Computed values

Cu3Au-type Ni3Pt by revTPSS => net magnetic moment μ 0.6 μ_B/atom; vs expt.: saturation moment per atom 0.415 μB (Cu3Au type, 0 K, ordered state)
Cu2CoAl (P3m1), on the lattice of Ir2CoAl by GGA-PBE (remark: doubtful) => net magnetic moment μ 0.3 μ_B/atom
tetragonal intermetallic CoNiCuAl3 (P4mm), on the lattice of PtNiCuAl3 by GGA-PBEsol => net magnetic moment μ 0.1 μ_B/atom
hexagonal tungsten vanadium sulfide WVS4 (P-6m2) by GGA-PBE => net magnetic moment μ 0.1 μ_B/atom